Relaxed structures from a DFT study of C2H6 adsorbed on Sc/Si-terminated ScSi(010) (axes c < a < b)

They can include metastable forms and reference structures, such as a clean host or a free molecule. Learned potentials proposed many of the starting structures, and made any amorphous part.

A slab (C2H6Sc32Si32), relaxed in rev-vdW-DF2 with the first 32 atoms held:
72
Lattice="10.8048 0 0 -0.896 10.7675 0 0 0 25" pbc="T T F"
Sc 0.619 0.673 6
Sc 6.022 0.673 6
Sc 3.096 3.365 6
Sc 8.499 3.365 6
Sc 0.171 6.057 6
Sc 5.574 6.057 6
Sc 2.648 8.749 6
Sc 8.051 8.749 6
Si 3.321 0.673 6.562
Si 8.723 0.673 6.562
Si 0.395 3.365 6.562
Si 5.798 3.365 6.562
Si 2.873 6.057 6.562
Si 8.275 6.057 6.562
Si -0.053 8.749 6.562
Si 5.35 8.749 6.562
Si 4.559 2.019 8.182
Si 9.961 2.019 8.182
Si 1.634 4.711 8.182
Si 7.036 4.711 8.182
Si 4.111 7.403 8.182
Si 9.514 7.403 8.182
Si 1.186 10.095 8.182
Si 6.588 10.095 8.182
Sc 1.858 2.019 8.744
Sc 7.26 2.019 8.744
Sc 4.335 4.711 8.744
Sc 9.738 4.711 8.744
Sc 1.41 7.403 8.744
Sc 6.812 7.403 8.744
Sc 3.887 10.095 8.744
Sc 9.289 10.095 8.744
Sc 4.557 2.017 10.941
Sc 9.96 2.019 10.94
Sc 1.634 4.71 10.94
Sc 7.037 4.712 10.942
Sc 4.112 7.402 10.94
Sc 9.515 7.404 10.939
Sc 1.185 10.093 10.939
Sc 6.587 10.095 10.941
Si 1.859 2.019 11.496
Si 7.258 2.02 11.5
Si 4.336 4.71 11.499
Si 9.736 4.71 11.495
Si 1.411 7.402 11.494
Si 6.811 7.401 11.495
Si 3.888 10.096 11.496
Si 9.288 10.095 11.494
Si 0.62 0.672 13.157
Si 6.021 0.673 13.159
Si 3.095 3.364 13.158
Si 8.5 3.364 13.156
Si 0.171 6.056 13.157
Si 5.573 6.058 13.156
Si 2.648 8.749 13.157
Si 8.051 8.748 13.158
Sc 3.318 0.67 13.571
Sc 8.726 0.67 13.569
Sc 0.395 3.364 13.573
Sc 5.796 3.364 13.604
Sc 2.87 6.059 13.569
Sc 8.278 6.059 13.568
Sc -0.053 8.748 13.574
Sc 5.349 8.748 13.573
H 6.611 2.882 15.763
H 5.074 3.896 15.822
H 7.077 5.352 16.291
C 5.939 3.5 16.398
C 6.718 4.637 17.05
H 5.513 2.805 17.136
H 7.592 4.258 17.599
H 6.087 5.202 17.751

A slab (C2H6Sc32Si32), relaxed in rev-vdW-DF2 with the first 32 atoms held:
72
Lattice="10.8048 0 0 -0.896 10.7675 0 0 0 25" pbc="T T F"
Sc 0.619 0.673 6
Sc 6.022 0.673 6
Sc 3.096 3.365 6
Sc 8.499 3.365 6
Sc 0.171 6.057 6
Sc 5.574 6.057 6
Sc 2.648 8.749 6
Sc 8.051 8.749 6
Si 3.321 0.673 6.562
Si 8.723 0.673 6.562
Si 0.395 3.365 6.562
Si 5.798 3.365 6.562
Si 2.873 6.057 6.562
Si 8.275 6.057 6.562
Si -0.053 8.749 6.562
Si 5.35 8.749 6.562
Si 4.559 2.019 8.182
Si 9.961 2.019 8.182
Si 1.634 4.711 8.182
Si 7.036 4.711 8.182
Si 4.111 7.403 8.182
Si 9.514 7.403 8.182
Si 1.186 10.095 8.182
Si 6.588 10.095 8.182
Sc 1.858 2.019 8.744
Sc 7.26 2.019 8.744
Sc 4.335 4.711 8.744
Sc 9.738 4.711 8.744
Sc 1.41 7.403 8.744
Sc 6.812 7.403 8.744
Sc 3.887 10.095 8.744
Sc 9.289 10.095 8.744
Sc 4.561 2.021 10.939
Sc 9.962 2.018 10.94
Sc 1.633 4.711 10.94
Sc 7.035 4.71 10.939
Sc 4.11 7.404 10.94
Sc 9.512 7.401 10.941
Sc 1.186 10.096 10.942
Sc 6.588 10.094 10.941
Si 1.857 2.018 11.495
Si 7.261 2.018 11.494
Si 4.334 4.712 11.494
Si 9.738 4.712 11.496
Si 1.408 7.404 11.499
Si 6.813 7.404 11.496
Si 3.885 10.094 11.495
Si 9.29 10.093 11.5
Si 0.618 0.675 13.156
Si 6.02 0.673 13.158
Si 3.096 3.365 13.157
Si 8.498 3.365 13.157
Si 0.171 6.056 13.158
Si 5.574 6.057 13.157
Si 2.649 8.748 13.156
Si 8.05 8.748 13.159
Sc 3.322 0.677 13.568
Sc 8.72 0.676 13.569
Sc 0.395 3.365 13.573
Sc 5.797 3.365 13.574
Sc 2.875 6.055 13.569
Sc 8.272 6.054 13.571
Sc -0.055 8.747 13.604
Sc 5.349 8.748 13.573
H 0.523 8.07 15.825
H -0.592 9.536 15.759
H 1.838 10.164 16.304
C 0.065 8.905 16.399
H -0.604 8.432 17.132
C 1.143 9.759 17.058
H 0.703 10.605 17.605
H 1.743 9.167 17.764

A slab (C2H6Sc32Si32), relaxed in rev-vdW-DF2 with the first 32 atoms held:
72
Lattice="10.8048 0 0 -0.896 10.7675 0 0 0 25" pbc="T T F"
Sc 0.619 0.673 6
Sc 6.022 0.673 6
Sc 3.096 3.365 6
Sc 8.499 3.365 6
Sc 0.171 6.057 6
Sc 5.574 6.057 6
Sc 2.648 8.749 6
Sc 8.051 8.749 6
Si 3.321 0.673 6.562
Si 8.723 0.673 6.562
Si 0.395 3.365 6.562
Si 5.798 3.365 6.562
Si 2.873 6.057 6.562
Si 8.275 6.057 6.562
Si -0.053 8.749 6.562
Si 5.35 8.749 6.562
Si 4.559 2.019 8.182
Si 9.961 2.019 8.182
Si 1.634 4.711 8.182
Si 7.036 4.711 8.182
Si 4.111 7.403 8.182
Si 9.514 7.403 8.182
Si 1.186 10.095 8.182
Si 6.588 10.095 8.182
Sc 1.858 2.019 8.744
Sc 7.26 2.019 8.744
Sc 4.335 4.711 8.744
Sc 9.738 4.711 8.744
Sc 1.41 7.403 8.744
Sc 6.812 7.403 8.744
Sc 3.887 10.095 8.744
Sc 9.289 10.095 8.744
Sc 4.559 2.019 10.943
Sc 9.962 2.019 10.942
Sc 1.636 4.713 10.942
Sc 7.035 4.711 10.938
Sc 4.111 7.403 10.94
Sc 9.514 7.403 10.941
Sc 1.187 10.095 10.938
Sc 6.586 10.092 10.942
Si 1.857 2.02 11.496
Si 7.261 2.018 11.496
Si 4.333 4.71 11.497
Si 9.738 4.71 11.495
Si 1.409 7.402 11.495
Si 6.813 7.404 11.495
Si 3.889 10.096 11.497
Si 9.289 10.095 11.495
Si 0.628 0.664 13.136
Si 8.491 3.374 13.136
Si 6.027 0.674 13.164
Si 3.091 3.364 13.164
Si 0.171 6.054 13.162
Si 5.572 6.059 13.157
Si 2.651 8.747 13.157
Si 8.052 8.752 13.162
Sc 3.323 0.669 13.57
Sc 8.728 0.674 13.595
Sc 0.391 3.364 13.596
Sc 5.796 3.369 13.57
Sc 2.872 6.056 13.576
Sc 8.271 6.059 13.57
Sc -0.048 8.747 13.57
Sc 5.351 8.749 13.576
H 8.591 1.852 15.688
H 0.548 2.197 15.684
H 9.756 0.512 16.102
H 10.187 3.544 16.078
C 9.399 1.522 16.377
C 10.545 2.538 16.368
H 8.921 1.439 17.363
H 0.219 2.638 17.352

A slab (C2H6Sc32Si32), relaxed in rev-vdW-DF2 with the first 32 atoms held:
72
Lattice="10.8048 0 0 -0.896 10.7675 0 0 0 25" pbc="T T F"
Sc 0.619 0.673 6
Sc 6.022 0.673 6
Sc 3.096 3.365 6
Sc 8.499 3.365 6
Sc 0.171 6.057 6
Sc 5.574 6.057 6
Sc 2.648 8.749 6
Sc 8.051 8.749 6
Si 3.321 0.673 6.562
Si 8.723 0.673 6.562
Si 0.395 3.365 6.562
Si 5.798 3.365 6.562
Si 2.873 6.057 6.562
Si 8.275 6.057 6.562
Si -0.053 8.749 6.562
Si 5.35 8.749 6.562
Si 4.559 2.019 8.182
Si 9.961 2.019 8.182
Si 1.634 4.711 8.182
Si 7.036 4.711 8.182
Si 4.111 7.403 8.182
Si 9.514 7.403 8.182
Si 1.186 10.095 8.182
Si 6.588 10.095 8.182
Sc 1.858 2.019 8.744
Sc 7.26 2.019 8.744
Sc 4.335 4.711 8.744
Sc 9.738 4.711 8.744
Sc 1.41 7.403 8.744
Sc 6.812 7.403 8.744
Sc 3.887 10.095 8.744
Sc 9.289 10.095 8.744
Sc 4.558 2.017 10.942
Sc 9.961 2.02 10.94
Sc 1.635 4.71 10.941
Sc 7.037 4.712 10.942
Sc 4.112 7.402 10.94
Sc 9.515 7.404 10.939
Sc 1.185 10.093 10.939
Sc 6.587 10.095 10.94
Si 1.859 2.02 11.497
Si 7.259 2.02 11.5
Si 4.336 4.709 11.5
Si 9.736 4.71 11.495
Si 1.411 7.402 11.495
Si 6.812 7.401 11.495
Si 3.888 10.095 11.496
Si 9.288 10.096 11.494
Si 0.62 0.673 13.157
Si 6.021 0.672 13.158
Si 3.097 3.364 13.159
Si 8.5 3.365 13.156
Si 0.171 6.057 13.158
Si 5.573 6.058 13.156
Si 2.648 8.749 13.157
Si 8.051 8.748 13.157
Sc 3.318 0.67 13.571
Sc 8.726 0.67 13.569
Sc 0.395 3.365 13.574
Sc 5.797 3.363 13.605
Sc 2.87 6.06 13.57
Sc 8.277 6.061 13.568
Sc -0.053 8.748 13.574
Sc 5.349 8.748 13.573
H 6.39 2.687 15.824
H 5.261 4.142 15.77
H 7.683 4.794 16.316
C 5.925 3.514 16.404
H 5.261 3.029 17.135
C 6.995 4.373 17.068
H 6.548 5.209 17.624
H 7.604 3.782 17.767

A slab (C2H6Sc32Si32), relaxed in rev-vdW-DF2 with the first 32 atoms held:
72
Lattice="10.8048 0 0 -0.896 10.7675 0 0 0 25" pbc="T T F"
Sc 0.619 0.673 6
Sc 6.022 0.673 6
Sc 3.096 3.365 6
Sc 8.499 3.365 6
Sc 0.171 6.057 6
Sc 5.574 6.057 6
Sc 2.648 8.749 6
Sc 8.051 8.749 6
Si 3.321 0.673 6.562
Si 8.723 0.673 6.562
Si 0.395 3.365 6.562
Si 5.798 3.365 6.562
Si 2.873 6.057 6.562
Si 8.275 6.057 6.562
Si -0.053 8.749 6.562
Si 5.35 8.749 6.562
Si 4.559 2.019 8.182
Si 9.961 2.019 8.182
Si 1.634 4.711 8.182
Si 7.036 4.711 8.182
Si 4.111 7.403 8.182
Si 9.514 7.403 8.182
Si 1.186 10.095 8.182
Si 6.588 10.095 8.182
Sc 1.858 2.019 8.744
Sc 7.26 2.019 8.744
Sc 4.335 4.711 8.744
Sc 9.738 4.711 8.744
Sc 1.41 7.403 8.744
Sc 6.812 7.403 8.744
Sc 3.887 10.095 8.744
Sc 9.289 10.095 8.744
Sc 4.558 2.019 10.94
Sc 9.96 2.017 10.942
Sc 1.635 4.712 10.942
Sc 7.037 4.71 10.94
Sc 4.113 7.404 10.939
Sc 9.515 7.402 10.94
Sc 1.185 10.095 10.941
Sc 6.587 10.093 10.939
Si 1.856 2.02 11.5
Si 7.261 2.019 11.496
Si 4.334 4.71 11.495
Si 9.739 4.71 11.499
Si 1.409 7.401 11.495
Si 6.813 7.402 11.494
Si 3.886 10.095 11.495
Si 9.29 10.096 11.496
Si 0.619 0.673 13.159
Si 6.022 0.672 13.157
Si 3.098 3.364 13.156
Si 8.498 3.364 13.158
Si 0.171 6.058 13.156
Si 5.574 6.056 13.157
Si 2.649 8.748 13.158
Si 8.051 8.749 13.157
Sc 3.324 0.67 13.569
Sc 8.72 0.67 13.571
Sc 0.394 3.363 13.604
Sc 5.797 3.364 13.573
Sc 2.876 6.059 13.568
Sc 8.272 6.059 13.569
Sc -0.053 8.748 13.573
Sc 5.349 8.748 13.574
H 1.225 2.899 15.762
H 10.472 3.882 15.824
H 1.64 5.376 16.299
C 0.539 3.501 16.399
H 0.126 2.796 17.134
C 1.295 4.651 17.055
H 2.175 4.289 17.605
H 0.652 5.201 17.758
